Simulation summary

We ran HSE06 on the (10-10) surface plane of Zn2Ni2Ge [P-3m1] (6.8-Å-thick slab) and found that its D(E) averaged from about 0.2 eV below to about 0.2 eV above EF is 0.371 states/eV per atom.
We ran r2SCAN on a neutral Y vacancy defect (site 2 of 3) in Y5CN4 [R-3m] (30 atoms per supercell) and found that its D(E) averaged from about 0.4 eV below to about 0.4 eV above EF is 0.365 states/eV per atom.
We ran r2SCAN on the (110) surface plane of PdIrSi2 [P2_1/m] (8.8-Å-thick slab) and found that its surface energy σ is 2.0 J m-2.
When the (100) surface plane of Mn2YbGe2 [I4/mmm] (7.8-Å-thick slab) is calculated with mBEEF (remark: 4f moments left out), the D(E) averaged from about 0.2 eV below to about 0.2 eV above EF is 0.794 states/eV per atom, the spin polarization near the Fermi level is -22.83 % and the largest single-site spin moment (m_max) is 3.502 μ_B.
When the (110) surface plane of TiBaS4 [C2/c] (12.7-Å-thick slab) is calculated with MGGAC, the E_vac − E_CBM is 3.5 eV.
We ran HSE06 on Hg2Cd3STe4 [P1] and found that its calculated max. energy gap near EF is 0.753 eV and its calculated gap between the highest occupied and lowest unoccupied levels is 0.753 eV.
We ran r2SCAN on neutral antisite Ga on the Al sublattice (next to 4 Al and 8 Cu) in Al4GaCu7 [P-1] (24 atoms per supercell) and found that its D(E) averaged from about 0.4 eV below to about 0.4 eV above EF is 0.215 states/eV per atom.
We ran r2SCAN on the (100) surface plane of CaRbCsCl4 [I4mm] (8.0-Å-thick slab) and found that its mean distance to the closest neighbouring atom is 2.877 angstrom, its geometric slab thickness excluding atomic radii is 5.829 angstrom and its min. internuclear distance is 2.655 angstrom.
When a neutral Si vacancy defect in CuTiGeSi [P4/nmm] (32 atoms per supercell) is calculated with r²SCAN+SOC, the D(E) averaged from about 0.4 eV below to about 0.4 eV above EF is 0.460 states/eV per atom.
We ran HSE06 on the (100) surface plane of CrThS3 [Pnma] (10.6-Å-thick slab) (remark: not the ground state) and found that its largest single-site spin moment (m_max) is 3.381 μ_B.
We ran SOGGA11 on Ni2CuTeO6 [R3] and found that its D(E) averaged from about 0.4 eV below to about 0.4 eV above EF is 0.694 states/eV per atom, its spin polarization near the Fermi level is 1.57 % and its largest single-site spin moment (m_max) is 1.445 μ_B.
When the (001) surface plane of LaVO4 (lanthanum vanadate) [I4_1/a] (8.9-Å-thick slab) is calculated with HSE06, the mean distance to the closest neighbouring atom is 1.825 angstrom, the geometric slab thickness excluding atomic radii is 7.701 angstrom and the min. internuclear distance is 1.672 angstrom.
When C at the N position in HfZnN2 [I-42d] (sublattice concentration 1/16) is calculated with r2SCAN, the a-axis length is 4.697 angstrom, the lattice constant c is 9.791 angstrom, the mean dopant-site bond length (CN = 4) is 2.097 angstrom and the change in average atomic volume is 0.451 %.
When Sr2In3GaS8 [P222] is calculated with HSE06, the volumetric mass density is 3.889 g/cc, the mean distance to the closest neighbouring atom is 2.509 angstrom, the a-axis length is 6.362 angstrom, the cell parameter along the b axis is 7.489 angstrom, the lattice constant c is 7.580 angstrom and the mean In–neighbor distance (4 nearest neighbors) is 2.468 angstrom.
We ran PET-OMat-S (machine-learned potential) on neutral antisite Pt on the Sn sublattice in SnPt6Ti [P4/mmm] (relative to the pure elements, supercell of 32 atoms) and found that its E_f is 1.3 eV.
We ran r2SCAN on a neutral Te vacancy defect in ordered Mg0.5Hg0.5Te [P-4m2] (relative to the pure elements, supercell of 32 atoms) and found that its E_f is 2.3 eV.
We ran HSE06 on ordered MoSe0.5Te1.5 [P2/m] and found that its calculated E_gap is 1.1 eV.
We ran HSE06 on Si at the As position (site 2 of 2) in Cs2As3 [Fmmm] (sublattice concentration 1/18) and found that its calculated max. energy gap near EF is 0.458 eV, its calculated gap between the highest occupied and lowest unoccupied levels is 0.458 eV, its net spin magnetisation per cell is 1 μ_B and its largest single-site spin moment (m_max) is 0.191 μ_B.
We ran HSE03 on the (100) surface plane of GaIn4NAs4 [I-4] (13.6-Å-thick slab) and found that its calculated E_gap is 1.1 eV.
We ran r2SCAN on Zr substituting for Rh in Rh [Fm-3m] (1 in 27) and found that its a-axis length is 3.821 angstrom, its mean dopant-site bond length (CN = 12) is 2.706 angstrom and its change in average atomic volume is 1.668 %.
When AlNi2Ti2 [P4/mbm] is calculated with SevenNet-l3i5 (machine-learned potential), the stiffness matrix element C44 is 50.70 GPa, the Poisson's ratio (Voigt–Reuss–Hill average) is 0.396, the longitudinal wave velocity of the polycrystalline aggregate is 5.815 km/s, the shear sound speed (polycrystalline) is 2.411 km/s and the θD from elastic constants is 337.8 K.
We ran r²SCAN-L on Hg at the Zn position in Zn3LaMg2 [P6/mmm] (sublattice concentration 1/18) and found that its D(E) averaged from about 0.4 eV below to about 0.4 eV above EF is 0.448 states/eV per atom.
When Cd substituting for Ga in CrPt6Ga [P4/mmm] (1 in 4) is calculated with PBEsol, the D(E) averaged from about 0.4 eV below to about 0.4 eV above EF is 0.924 states/eV per atom, the spin polarization near the Fermi level is 43.13 %, the net spin magnetisation per cell is 9.036 μ_B and the largest single-site spin moment (m_max) is 2.515 μ_B.
We ran SevenNet-l3i5 (machine-learned potential) on Ag3ScP2O8 [C2/m] and found that its average volume per atom is 13 A^3/atom.